Compound  Space group  Method  Remark  Result
NiV2O5  C2/c  r2SCAN+U  -  stabilization energy of the best altermagnetic state over the best non-altermagnetic state -11.4 meV per magnetic atom
Hf₃YGd₃O₁₁  P1, #1  r2SCAN meta-GGA  -  ρ_calc 8.40 g cm⁻³; energy above the convex hull of competing phases 87 meV/atom; cohesive energy 7.31 eV/atom
Ga₂Nb₃LaB₄  P2/c, #13  r2SCAN meta-GGA  -  ΔHf -0.79 eV/atom
rock-salt AgCl  Fm-3m  r2SCAN+rVV10  -  net magnetization 0.00 μ_B/atom
AlNi₄Si₃  Pm, #6  r2SCAN+DMFT at 600 K with a fixed double counting, paramagnetic  -  PM-state E_gap (DMFT) 0.0 eV; ratio of the DMFT effective mass to the band mass 1.11; Sommerfeld constant per formula unit calculated within DMFT 4.3 mJ/(mol K²); largest instantaneous local magnetic moment along one axis from DMFT 0.95 μB; largest long-lived local moment along one axis in paramagnetic DMFT 0.04 μB
ReZrO₄  I4₁md, #109  HSE06 hybrid DFT  -  average altermagnetic spin splitting (HSE06) 0.125 eV
MoTcBr7  C2/m  r2SCAN+rVV10  -  ρ_calc 5.08 g cm⁻³; cohesive energy 3.19 eV/atom
Co3Ni4Pt  Pmmm  r2SCAN meta-GGA  -  ΔHf -0.05 eV/atom
SnSrO  P1̄, #2  r2SCAN meta-GGA  the magnetic order is undecided  net magnetization 0.00 μ_B/atom
pyroxene-type GaBiO₃  -  r2SCAN meta-GGA  -  ε∞ (r2SCAN) 4.77
NbGaZnMgO₆  R3, #146  DFT (PBEsol)  -  B0 186 GPa
BiGeRuO₇  P1, #1  r2SCAN+rVV10  -  average volume per atom 12.9 A^3/atom
V3BO  Cmcm  r2SCAN meta-GGA  -  ρ_calc 5.97 g cm⁻³; energy above the convex hull of competing phases 57 meV/atom; cohesive energy 5.86 eV/atom; DOS at the Fermi level 0.36 per eV per atom
Ga₆FeLa₂  Fm3̄m, #225  r2SCAN meta-GGA  -  ΔHf -0.56 eV/atom
V₂SnO₅  Cmcm, #63  r2SCAN+U  -  calculated minimum direct energy gap 1.89 eV
Ru2SeS3  R-3  r2SCAN+rVV10  -  average volume per atom 15.5 A^3/atom